Relaxed structures from a DFT study of amorphous Ru30Ta45N25; melt-quenched

They can include metastable forms, forms that only their symmetry keeps from distorting, and reference structures, such as a clean host or a free molecule. Many lattices were held, and may come from another functional. Learned potentials proposed many of the starting structures, and made any amorphous part.

A cell of the glass (35 N, 42 Ru and 63 Ta atoms), relaxed in PBEsol with its volume free:
140
Lattice="12.4717 0 0 0 12.4717 0 0 0 12.4717" pbc="T T T"
Ru 4.324 1.255 0.08
Ta 10.414 10.147 0.061
Ta 5.898 4.021 0.197
Ru 1.973 12.182 0.225
Ta 9.03 4.759 0.323
Ta 1.738 4.719 0.367
Ta 8.348 7.886 0.441
Ru 7.588 10.329 0.488
N 3.872 4.585 0.57
Ru 11.764 0.012 0.663
N 12.424 3.789 0.696
Ru 0.368 9.974 0.888
Ru 5.003 11.089 0.856
N 9.956 6.476 1.096
Ru 6.414 6.582 1.089
Ta 8.364 2.101 1.419
Ru 9.205 12.045 1.438
Ta 0.619 2.146 1.831
Ta 2.77 9.921 1.827
Ta 3.485 3.073 1.933
N 3.578 8.05 1.917
Ta 11.216 8.053 1.854
Ru 5.866 1.961 1.972
Ta 11.58 5.147 2.005
Ta 4.077 6.052 2.133
Ru 1.537 7.251 2.131
Ta 6.22 8.935 2.232
Ru 7.028 4.381 2.404
Ta 3.48 0.216 2.525
Ru 10.76 1.45 2.67
Ru 8.825 9.584 2.655
Ru 1.108 11.893 2.692
Ta 6.819 12.067 2.669
Ru 9.491 3.743 3.002
Ru 1.761 4.637 2.987
Ta 8.701 6.614 2.954
Ta 11.126 10.939 2.983
N 10.812 6.737 3.541
Ru 4.846 10.742 3.636
Ru 0.611 9.251 3.662
Ru 5.048 3.934 3.775
Ru 11.951 3.474 3.916
Ru 1.989 2.007 4.035
Ru 7.495 2.013 3.991
Ru 6.073 6.536 3.972
Ta 3.867 8.293 4.025
Ru 9.169 0.003 4.156
Ta 0.346 6.603 4.265
Ru 4.792 1.329 4.369
N 9.703 10.401 4.41
N 0.141 11.23 4.532
Ta 12.177 0.77 4.695
Ru 3.414 5.871 4.782
Ta 10.283 8.433 4.79
Ta 7.123 8.753 4.759
Ta 7.631 4.366 4.916
Ta 2.281 10.662 4.867
Ta 10.31 5.262 5.005
Ru 6.725 12.223 5.211
Ru 9.845 2.457 5.315
N 12.272 8.267 5.335
Ta 1.348 4.168 5.475
N 3.398 9.058 5.857
Ru 2.641 0.288 5.95
Ta 3.964 3.112 5.999
N 1.455 6.111 6.011
Ru 8.454 6.888 5.962
Ta 5.069 10.384 6.16
N 7.167 10.416 6.159
Ru 5.5 5.077 6.261
Ta 9.096 11.102 6.295
N 11.418 1.681 6.442
Ta 4.846 7.483 6.587
Ta 7.592 1.582 6.731
Ta 12.469 9.739 6.664
N 7.075 3.672 6.756
Ru 11.48 3.909 6.862
N 1.653 11.003 6.969
Ta 4.856 0.693 7.063
Ta 0.91 1.898 7.104
Ta 12.09 6.78 7.074
N 2.328 3.391 7.153
N 10.909 10.795 7.325
N 9.037 0.312 7.505
Ru 9.937 8.826 7.5
Ta 8.849 4.222 7.625
Ta 7.273 8.866 7.695
Ta 2.729 9.325 7.781
N 0.842 8.317 7.885
Ru 1.371 4.987 7.984
N 10.641 5.408 7.997
N 3.471 7.294 8.095
N 6.492 0.231 8.241
Ta 10.441 1.67 8.236
Ru 5.879 3.353 8.294
Ru 6.762 6.393 8.252
Ta 2.001 12.181 8.646
Ta 4.264 5.404 8.7
Ta 5.185 10.984 8.72
Ta 3.239 2.413 8.754
Ta 9.289 6.808 8.836
N 3.918 0.376 9.102
N 9.37 3.04 9.172
N 7.108 10.273 9.212
Ta 8.184 12.042 9.25
Ta 10.852 10.669 9.333
Ta 1.822 7.159 9.425
Ru 11.889 8.217 9.384
N 3.251 10.327 9.466
Ru 0.45 2.531 9.583
N 10.312 0.177 9.737
Ta 11.847 5.169 9.654
Ta 4.615 8.23 9.665
N 0.405 11.202 9.684
Ta 5.683 1.16 10.047
Ta 7.833 3.006 10.401
Ru 2.086 4.473 10.394
Ta 8.519 9.305 10.358
Ta 12.232 0.397 10.696
N 7.674 0.968 10.651
Ru 4.529 3.4 10.693
N 10.647 9.161 10.73
Ta 6.762 6.405 10.769
N 0.169 6.765 10.75
N 8.739 7.245 10.859
Ta 1.609 10.108 10.88
Ru 6.073 10.163 11.01
Ta 3.838 11.675 11.031
N 3.045 7.949 11.098
N 10.595 4.998 11.338
N 7.462 4.658 11.44
Ta 2.228 2.043 11.544
Ta 3.966 6.025 11.519
Ta 9.517 0.656 11.643
Ta 10.745 7.058 11.57
Ta 11.311 3.092 11.707
N 9.297 2.693 12.073
Ta 1.286 7.608 12.231
Ru 6.823 0.423 12.428
Ta 4.682 8.541 12.468

A cell of the glass (35 N, 42 Ru and 63 Ta atoms), relaxed in PBEsol with its volume free:
140
Lattice="12.459 0 0 0 12.459 0 0 0 12.459" pbc="T T T"
Ru 5.912 6.115 0.137
Ta 8.879 2.094 0.218
Ta 10.92 4.312 0.244
Ta 2.254 9.234 0.164
N 6.523 11.24 0.156
N 6.984 2.976 0.328
Ru 12.106 8.906 0.27
Ru 3.562 2.406 0.617
Ta 5.936 0.995 0.662
N 9.563 6.132 0.658
Ta 9.793 8.237 0.713
Ta 0.214 11.395 0.655
Ru 8.227 4.61 0.956
Ta 0.765 6.565 1.097
Ta 8.329 11.796 1.052
N 6.079 8.68 1.438
N 8.633 9.784 1.372
Ta 4.863 10.465 1.352
Ru 2.995 5.056 1.523
Ta 11.088 1.058 1.845
Ru 0.404 3.674 1.815
Ta 5.788 4.051 1.767
Ta 4.515 7.394 1.834
Ru 1.503 1.093 1.952
N 3.262 9.065 1.965
Ru 4.005 0.323 2.395
Ta 2.255 10.914 2.532
Ru 10.1 3.315 2.551
Ta 9.666 6.132 2.727
N 10.525 8.31 2.72
Ta 10.184 10.505 2.68
Ru 8.505 1.06 2.798
Ta 0.009 8.95 2.869
Ru 6.016 1.958 3.104
N 0.653 7.036 3.111
N 8.247 7.539 3.132
Ta 7.18 9.244 3.071
Ta 3.292 2.796 3.225
Ru 6.424 11.877 3.219
Ru 12.357 11.875 3.401
Ta 1.495 5.135 3.575
N 6.049 4.773 3.716
Ta 7.938 3.702 3.937
Ru 4.262 5.766 3.93
Ta 2.813 8.278 3.906
Ta 0.342 2.221 4.075
Ta 7.026 6.487 4.321
Ru 4.089 10.72 4.294
Ru 2.217 0.29 4.459
N 10.705 6.329 4.537
Ru 8.693 11.361 4.537
Ru 10.342 1.072 4.576
N 1.905 3.46 4.729
Ta 10.942 4.279 4.719
Ta 9.793 8.238 4.668
Ru 5.369 8.361 4.703
N 2.468 6.513 4.815
Ru 1.368 10.201 4.921
Ta 4.871 0.679 4.983
Ru 5.322 3.528 5.14
Ru 7.471 1.255 5.22
Ta 0.119 6.974 5.228
Ru 11.123 10.491 5.334
Ta 6.516 10.535 5.704
Ru 9.028 5.791 5.753
N 11.427 8.577 6.043
Ta 0.05 0.006 6.145
Ta 2.757 2.287 6.127
Ru 9.228 3.05 6.151
Ru 0.718 4.365 6.216
Ru 3.421 9.009 6.375
N 3.898 3.917 6.533
Ru 11.634 2.334 6.633
Ta 2.921 5.742 6.578
Ru 7.702 7.967 6.552
N 5.073 11.683 6.625
Ru 8.961 10.057 6.754
Ta 2.988 11.655 6.769
Ta 9.306 0.348 6.985
Ta 5.516 7.197 7.095
Ta 0.715 9.062 7.132
Ta 6.88 3.508 7.158
Ru 10.844 4.89 7.41
Ta 10.41 7.66 7.628
Ta 6.172 0.634 7.689
N 6.261 5.364 7.865
Ru 0.552 6.482 7.882
N 8.07 1.782 7.994
Ru 1.549 1.506 8.119
N 2.517 9.85 8.105
Ta 5.046 10.204 8.231
N 5.539 2.415 8.316
Ta 10.783 10.702 8.331
Ru 0.875 11.394 8.317
Ta 8.223 5.827 8.36
N 3.887 5.965 8.446
Ru 7.409 10.919 8.533
Ta 4.102 3.879 8.552
Ru 11.562 0.942 8.741
Ta 9.507 3.173 8.841
Ta 3.051 7.812 8.783
Ta 0.289 3.558 8.931
N 5.346 8.198 8.955
Ru 3.606 0.286 9.224
N 11.72 7.34 9.24
N 9.868 12.267 9.177
Ta 7.61 8.495 9.384
Ru 2.188 5.275 9.505
Ta 5.648 6.173 9.785
Ta 8.144 0.661 9.908
Ta 11.07 5.564 10.027
N 9.122 4.913 10.132
Ta 2.599 10.543 10.073
N 5.463 4.076 10.183
Ta 5.064 1.955 10.331
Ta 10.629 8.718 10.308
Ru 1.159 0.351 10.428
Ru 2.464 2.587 10.356
N 8.713 2.482 10.621
Ta 0.747 7.444 10.691
N 2.559 8.459 10.711
Ru 12.411 10.436 10.725
Ta 5.503 11.486 10.79
Ta 7.347 3.968 10.929
Ta 4.758 8.69 10.922
Ta 10.871 0.16 11.117
N 6.495 0.801 11.136
N 6.523 7.58 11.183
N 8.821 8.651 11.189
Ta 8.416 6.483 11.329
Ta 4.157 4.448 11.713
Ta 1.346 4.542 11.746
N 8.954 0.06 11.774
N 12.168 5.902 11.825
Ru 3.159 6.739 11.827
N 3.873 10.497 11.844
Ta 0.52 1.926 12.226
N 10.941 2.017 12.302
Ta 7.197 9.304 12.32
Ta 2.983 12.43 12.323

A cell of the glass (35 N, 42 Ru and 63 Ta atoms), relaxed in PBEsol with its volume free:
140
Lattice="12.4532 0 0 0 12.4532 0 0 0 12.4532" pbc="T T T"
Ta 11.211 10.403 0.033
Ru 1.931 1.83 0.214
Ta 9.143 0.17 0.319
N 9.019 10.461 0.442
Ta 8.882 8.326 0.597
N 11.963 5.674 0.697
Ru 9.79 2.716 0.787
Ta 1.667 6.216 0.836
Ta 1.876 9.277 0.813
Ta 5.621 5.163 0.867
Ta 6.884 10.485 0.926
N 6.934 8.32 0.968
N 11.174 12.315 1.018
N 4.816 3.406 1.235
N 7.278 0.3 1.276
Ta 6.897 2.522 1.371
Ta 0.206 3.74 1.36
Ta 4.979 8.334 1.484
N 0.012 9.853 1.628
N 0.524 1.689 1.67
Ta 11.851 7.698 1.668
Ta 0.751 11.936 1.676
N 7.372 4.56 1.754
Ta 10.218 5.296 1.792
Ru 2.93 4.034 1.851
N 9.658 7.191 2.019
Ta 3.842 11.083 2.013
N 2.585 0.257 2.14
Ta 4.045 1.647 2.107
N 5.615 6.523 2.331
Ru 9.236 10.429 2.525
Ta 11.14 1.301 2.615
Ru 8.652 1.042 2.786
N 5.579 10.165 2.781
Ru 1.932 7.97 2.95
N 5.834 1.893 3.141
Ru 8.802 3.645 3.06
Ta 6.361 12.267 3.095
Ta 3.818 6.199 3.181
Ru 1.208 5.431 3.37
N 11.628 6.316 3.363
Ta 11.501 10.05 3.441
Ta 7.027 5.644 3.541
Ru 0.954 2.601 3.603
Ta 7.266 9.409 3.773
Ru 4.077 8.892 3.892
Ta 9.915 7.559 4.021
Ta 11.382 4.352 4.207
N 7.609 7.468 4.17
Ta 2.242 0.361 4.283
Ru 1.806 10.335 4.33
Ru 12.081 12.334 4.525
Ta 7.082 2.599 4.597
Ta 3.228 3.79 4.551
Ta 9.093 11.893 4.649
Ru 4.649 1.221 4.679
Ru 9.971 2.133 4.854
N 6.943 11.22 4.912
Ta 0.252 7.321 5.002
N 11.153 8.865 5.13
Ta 4.754 10.932 5.187
Ru 9.073 4.796 5.301
Ru 2.822 6.467 5.447
Ru 5.436 5.1 5.46
Ta 5.45 7.748 5.631
Ru 0.946 4.541 5.83
Ta 12.412 2.168 6.11
Ta 8.055 6.878 6.186
Ru 7.358 9.727 6.329
Ta 12.445 10.149 6.259
Ta 6.737 0.213 6.423
Ru 2.533 2.202 6.353
Ta 2.721 8.848 6.393
N 8.876 0.038 6.585
N 7.134 2.255 6.642
Ru 10.965 6.368 6.592
Ta 9.845 8.866 6.793
Ru 1.238 12.321 6.797
N 10.458 2.143 6.919
Ta 5.053 2.715 6.87
N 3.774 10.574 6.954
Ru 3.947 0.132 7.065
Ta 7.467 4.246 7.171
Ta 10.969 0.162 7.253
Ru 3.261 4.615 7.312
N 10.681 10.642 7.3
Ta 10.523 4.1 7.425
N 4.582 8.06 7.404
Ta 1.164 6.3 7.839
Ta 8.692 1.672 8.012
Ta 5.492 9.984 7.984
Ta 5.27 6.022 8.093
N 7.411 6.264 8.071
Ru 0.96 3.557 8.247
Ta 8.68 11.143 8.167
Ru 1.039 8.771 8.262
N 7.162 0.276 8.454
N 3.088 6.241 8.669
N 8.736 3.645 8.753
Ru 10.983 7.743 8.755
Ta 2.735 10.952 8.75
Ta 7.859 8.159 8.972
N 9.581 9.336 9.027
Ta 3.062 2.361 9.069
Ta 0.723 0.742 9.181
Ru 5.326 3.497 9.211
Ta 11.56 10.304 9.248
Ta 5.291 0.483 9.328
Ru 11.777 5.292 9.29
Ru 11.31 2.48 9.424
Ta 3.824 8.078 9.414
N 2.927 0.368 9.635
N 5.874 8.71 9.581
Ta 8.101 5.257 9.811
Ru 10.519 0.013 10.113
Ta 2.974 5.107 10.329
Ru 7.845 0.298 10.354
Ru 6.198 10.626 10.444
Ta 9.172 2.515 10.732
Ru 1.949 9.462 10.671
Ru 9.872 6.914 10.799
Ta 8.822 10.298 10.796
Ru 0.72 3.323 10.873
Ru 5.56 5.496 10.872
N 2.643 3.043 11.026
Ta 0.105 7.618 10.987
N 8.309 8.229 11.041
Ru 6.76 2.785 11.12
N 1.675 6.328 11.242
Ru 0.581 11.482 11.154
Ta 6.284 7.843 11.405
Ta 10.901 4.71 11.567
Ta 3.017 12.274 11.619
Ta 4.446 2.675 11.821
Ru 3.478 7.399 11.865
Ta 11.728 1.419 11.984
Ru 4.29 10.068 12.126
Ta 5.798 0.231 12.231
Ru 8.27 4.765 12.279
N 11.035 8.214 12.26
